DFT results

silicon [Fd-3m, No. 227], niobium impurity on a silicon site at a pure-edge Lomer dislocation, Burgers vector 1/2⟨110⟩, line along ⟨110⟩, glide plane (001), core structure: 5/7 ring, one defect per 15.4 Å of line; HSE06 on r2SCAN geometries (remark: not checked against measurements; the crystal between the cell's cores is strongly sheared); equilibrium charge state q at the dislocation core for EF = E_VBM + Eg/2: 0.00 e; thermodynamically stable defect charge state in bulk, midgap Fermi level: 0.00 e; charge transition level ε(+1/0) at the dislocation core, relative to the bulk VBM: 0.30 eV; ε(+1/0) − E_VBM in the bulk: 0.40 eV; ε(0/-1) − E_VBM in the bulk: 0.66 eV